First-principles data

Within LDA, H2InCl5 [#1] (keeping the H2GaCl5 lattice) (remark: doubtful) is found to have a hole eff. mass (directional harmonic avg.) of 2.198 m0. Within LDA (VWN)+U, SrCuCrS3 [P21/m] (spins up-down-up-down) is found to have a total magnetic moment per atom of 0.00 μ_B/atom. EuHgPb [#186] was studied in PBEsol, where its lattice parameter a equals 4.976 Å, its unit cell dimension c equals 7.777 Å, its density equals 11.15 g/cm^3 and its average distance from each atom to its closest neighbor equals 3.053 Å. Within MACE-MPA-0 (machine-learned potential), Li2ZnSnS4 [P-42c] is found to have an arithmetic mean of the Voigt and Reuss shear moduli of 19.98 GPa, a VRH-averaged elastic modulus E of 51.28 GPa, a C11 of 55.44 GPa, a C12 of 28.06 GPa, a C13 of 33.81 GPa and a C33 of 53.39 GPa.